free-standing (001) slab of polar orthorhombic (Pca21) HfO₂ with 6 cation layers, c as the polar axis, H⁺ adsorbed on the negative surface and O exchanged for N on the positive surface, 1 of each per cell of area 26 Å² by one-shot HSE06 on r²SCAN+rVV10 orbitals and geometries (remark: not checked against measurements; rough, as the bare film leaves this phase) -> energy change ΔE on adding charges to the faces of the bare film by uptake of NH₃ and loss of H₂O (per pair, negative when favoured) 3.108 eV